Simulation summary

Within transition-state theory on RPBE//r2SCAN+rVV10, the reaction O-Sn(tBu)(NMe2)2* + NH3 → O-Sn(tBu)(NH2)(NMe2)* + HNMe2 (co-reactant's ligand exchange; following O-H* + Sn(tBu)(NMe2)3 → O-Sn(tBu)(NMe2)2* + HNMe2; the grafted Sn is bonded to one O of the surface) on low-cristobalite SiO₂(101) carrying 4.9 single (Q³) SiOH groups per 100 Å² (simulation cell of area 1.63 nm²) (remark: r2SCAN+rVV10 missed its lab check on barriers; a lower path may exist) is found to have a log10 of the rate constant of crossing the barrier in s⁻¹ (from the adsorbed state, 300 °C) of 2.4 and a log10 of the rate constant of crossing the barrier in s⁻¹ (from the adsorbed state, 400 °C) of 3.7.